Hf$_{3}$CrN$_{5}$ (space group Cm, monoclinic) was studied in r2SCAN meta-GGA, where its calculated minimum direct energy gap equals 1.34 eV.
Within HSE06 hybrid DFT, ordered Cs$_{0.5}$Li$_{0.5}$Sn (space group Fd-3m, cubic) is found to have a calculated minimum direct energy gap of 1.00 eV and a calculated electronic band gap E$_{g}$ with SOC included of 0.73 eV.
Pd$_{2}$RhMn$_{2}$ (space group Cmmm, orthorhombic) was studied in r2SCAN meta-GGA, where its formation energy equals -0.3 eV/atom.
Within r2SCAN meta-GGA, Cu7In6TiO14 (space group R-3) (remark: the magnetic order is undecided) is found to have a largest local moment of 0.55 Bohr magnetons, a volume magnetization μ$_{0M}$ of 0.02 T, a spin polarization ratio at the Fermi energy (absolute value) of 81 % and a magnetic energy difference ΔE = E$_{other}$ − E$_{FM}$ (lowest-energy other order) of -2 meV per magnetic atom.
Pd$_{6}$NiTiTe (space group I4/mmm, tetragonal) was studied in r2SCAN meta-GGA, where its atomic volume equals 16 Å³ per atom.
Within r2SCAN+rVV10, Sn2NbTe6 (space group P1) is found to have a calculated band gap of 0.0 eV.
Sn$_{3}$O$_{2}$ (space group C2, monoclinic) was studied in r2SCAN+rVV10, where its atomic volume equals 21 Å³ per atom.
Within r2SCAN meta-GGA, Pt$_{2}$BaO$_{5}$ (space group P-3m1, trigonal) is found to have a formation energy of -1.3 eV/atom.
Zr3Cd2B4 (space group P-3m1) was studied in r2SCAN meta-GGA, where its bulk elastic modulus equals 135 GPa.
Within r2SCAN meta-GGA, Cs$_{2}$Se (caesium selenide) (space group Fm-3m, cubic) is found to have a magnetic moment of 0.0 μ_B/atom.
BaCu3Ga5 (space group I4mm) was studied in r2SCAN meta-GGA, where its formation energy equals -0.2 eV/atom.
Within r2SCAN meta-GGA, Cu$_{25}$Ni$_{5}$Mn$_{6}$ (space group P4/mmm, tetragonal) is found to have a G-modulus of 61 GPa and a tensile modulus of 161 GPa.
The (331) surface of Ni2NbSn (space group Fm-3m) (no spin) was studied in r2SCAN meta-GGA, where its vacuum work function equals 4.6 eV.
Within r2SCAN meta-GGA, FeCo2Al3 (space group P4/mmm) is found to have a largest local moment of 2.07 Bohr magnetons, a volume magnetization μ$_{0M}$ of 0.00 T, a spin polarization ratio at the Fermi energy (absolute value) of 0.00 % and a magnetic energy difference ΔE = E$_{other}$ − E$_{FM}$ (lowest-energy other order) of -19 meV per magnetic atom.
Hf2TcPd (space group Fm-3m) was studied in r2SCAN meta-GGA, where its bulk elastic modulus equals 182 GPa.
Mn2As (space group P4/nmm) was studied in r2SCAN, by a search for non-collinear orders, where its total magnetic moment allowing for noncollinear order equals 0.00 μB per formula unit.